DFT results

tetragonal Pd₄As(001) surface (P-42₁c, #114), 11.3 Å film / PET-OMat-S (machine-learned potential) / surface energy 1.30 J/m²
rhombohedral BaSrSeTe(11-20) surface (R3m, #160), 11.6 Å film / HSEsol / ionization potential 4.41 eV
trigonal MnFe₂Ni(11-20) surface (P3m1, #156), 3.7 Å film / r2SCAN meta-GGA (remark: doubtful: the cells may differ in a second way, such as a distortion that only some of them made, so their differences needn't come from the stated change) / work function 3.72 eV
orthorhombic HfCrP (Pnma, #62) / PBEsol+SOC / net moment 0.30 μB per atom
tetragonal thorium nitride iodide (P4/nmm, #129), isolated sheet, 1 layer / rVV10 / ionization potential 6.04 eV
triclinic Cd₄Sn₅GeO₁₆ (P-1, #2), neutral cadmium vacancy (V_Cd) (site 2 of 2), 26-atom cell, from the pure elements / DFT (PBEsol) / defect formation energy 5.16 eV
orthorhombic Nb₈As₃P₅ (Amm2, #38), neutral phosphorus vacancy (V_P) (site 1 of 4), 32-atom cell, from the pure elements / HSE06 hybrid DFT (remark: doubtful: it includes the strain energy of another functional's geometry) / defect formation energy 4.74 eV
rhombohedral Ca₂LaBiO₆ (R-3, #148) / MACE-MPA-0 (machine-learned potential) / volume 15.8 Å³ per atom
tetragonal YIrPtSi₂(100) surface (P4/nmm, #129), 6.1 Å film / HSE06 hybrid DFT / theoretical band gap 0.00 eV
GaAl2N2P (P3m1) / DFT-LDA / density of states within about 0.4 eV of the Fermi level 0.063 states/eV per atom
beta-BaV₂P₄O₁₄, cadmium on the vanadium site (Cd_V), 1 in 4 / DFT (PBEsol) / lattice constant a 6.195 Å / lattice constant b 6.318 Å / lattice constant c 7.959 Å / mean distance from the doped site to its 6 nearest neighbours 2.224 Å / change in volume per atom 2.499 %
A15 niobium-germanium / MS2 / density of states within about 0.4 eV of the Fermi level 1.094 states/eV per atom
hexagonal FePt₅(10-10) surface (P-62m, #189), 12.4 Å film / DFT-LDA (remark: doubtful: it includes the strain energy of another functional's geometry) / surface energy 2.68 J/m²
rhombohedral Pt₆Zn₈Al (R-3, #148) / r2SCAN meta-GGA / lattice constant a 7.321 Å / lattice constant c 15.53 Å
rhombohedral Sc₈CN₃S₃ (R-3m, #166), neutral nitrogen vacancy (V_N), 30-atom cell, from the pure elements / r2SCAN meta-GGA / defect formation energy 4.70 eV
triclinic Pt₃Pd₃S₁₁Cl (P1, #1), far pair / HSE06+D3(BJ) (remark: doubtful: it includes the strain energy of another functional's geometry) / interaction energy of the pair (negative for attraction) 0.187 eV
tetragonal MnFe₄(001) surface (I4/mmm, #139), 7.0 Å film / PBEsol+SOC / density of states within about 0.2 eV of the Fermi level 1.296 states/eV per atom / largest spin moment on one atom 2.890 μB / largest orbital moment on one atom, in size 0.074 μB
rhombohedral YZnPS (R-3m, #166), isolated sheet, 1 layer / rVV10 / energy of formation -1.19 eV per atom
trigonal barium zinc oxysulfide(11-20) surface (P3m1, #156), 4.0 Å film / HSE06 hybrid DFT / theoretical band gap 3.64 eV [lab value: bulk BaZnOS (orthorhombic): band gap 3.9 eV]
monoclinic Tl₂Pb₂Se₃(110) surface (C2/m, #12), 4.1 Å film / GAM / ionization potential 4.50 eV
LaRuNiGa2 (P4/nmm), (100) surface, 8.7 Å film / DFT (PBEsol) / surface energy 1.45 J/m²
Ta2Mo2S7Te (P3m1), neutral S vacancy (site 7 of 7), 36-atom cell / r²SCAN+D3(BJ) / density of states within about 0.4 eV of the Fermi level 0.328 states/eV per atom
rhombohedral Sr₂LuBiO₆ (R-3, #148) / r2SCAN meta-GGA / lattice constant a 5.953 Å / lattice constant c 14.35 Å
monoclinic LaRhSi₂(100) surface (P2₁/m, #11), 8.8 Å film / PBEsol+DMFT / theoretical band gap 0.00 eV [lab value: bulk LaRhSi2 (oC16 (CeNiSi2 type), Cmcm): band gap 0 eV (a metal, no gap)]